r2SCAN+rVV10 with HSE06 band edges run on 1L-MoxW1−xS2 (x = 0.5)/1L-PtSSe (remark: this method failed a lab check: barrier for holes) finished: hole barrier from PtSSe into Mo0.5W0.5S2 = 0.0111 eV
r2SCAN+rVV10 run on I-42d SiO2(001) on Fm-3m TmN(100) finished: work of separation W_sep = 3.05 J/m2, shortest nearest-neighbor distance across the interface = 1.77 Å, potential step due to the interface dipole = 4.17 eV
r2SCAN+rVV10 run on Fm-3m MgO(100) on Fd-3m ZnAl2O4(100) finished: shortest nearest-neighbor distance across the interface = 1.84 Å, potential step due to the interface dipole = -1.58 eV
r2SCAN+rVV10 run on Fm-3m Ag(100)/Fm-3m Ba2MgWO6(100) interface (remark: this method failed a lab check: work of separation) finished: work of separation W_sep = 0.946 J/m2